First-principles data

## β-ZrF4(100), ligand transfer F* + AlCl(CH3)2 → Cl* + AlF(CH3)2, which hands Cl to a top Zr atom (originally bonded to 6 F), 1.54 nm² cell
HSE06-D3(BJ)//r2SCAN+rVV10 results
remark: r2SCAN+rVV10 missed its lab check on barriers; a higher saddle may lie on the way; a lower path may exist
E$_{a}$ from the adsorbed state: 0.34 eV
transition-state energy relative to the separated reactants: -1.36 eV
reverse barrier from the adsorbed products: 0.25 eV
effective activation energy E$_{a}$,eff (largest uphill climb from any state to a later one, desorption included): 1.73 eV

## the gas-phase ion-pair formation e⁻ + SiF2ClBr → SiFClBr⁺ + F⁻ + e⁻
PBE0-D3(BJ)//ωB97X-D3(BJ) results
remark: not checked against measurements
thermodynamic energy threshold E$_{thr}$ at 0 K: 11.31 eV

## *H$_{2}$O + *Cl → *HCl + *OH on the mixed Al/Ni-terminated NiAl(110) surface
harmonic transition-state theory on RPBE//rev-vdW-DF2 results
log10 of the reverse reaction rate per site in s⁻¹ at unit coverages and 300 °C: 11.6

## diamond cubic Si [Fd-3m], Mo on Si's site, in its lowest form at each charge
DD-r2SCAN results
elastic dipole P at charge 0, with P$_{ij}$ = P δ$_{ij}$ (positive for expansion of the host): 3.8 eV